bare Cu(111), reaction Ir(MeCp)(chd) → C12H14Ir* + H* (by C-H scission; Ir(MeCp)(chd) = (1,3-cyclohexadiene)(methylcyclopentadienyl)iridium) at a full inhibitor layer of aniline (bound by aniline → C6H6N* + ½ H2; 5.4 per nm²), less one molecule per cell,, 1.48 nm² cell / r2SCAN+rVV10 / Bader charge of the reacting C atom at the transition state: -0.05 e / Bader charge of the reacting H atom at the transition state: -0.24 e
bare (0001) face of ruthenium, reaction C4H11OSi* + H2 → SiMe3(OMe) + H* at a full inhibitor layer of methoxytrimethylsilane (bound by SiMe3(OMe) → SiC4H11O* + ½ H2; 2.5 per nm²), 1.57 nm² of surface per supercell / r2SCAN+rVV10 (remark: some of the layer's molecules broke further as it was packed) / Bader charge of the reacting C atom at the transition state: -0.94 e / Bader charge of the reacting O atom at the transition state: -1.40 e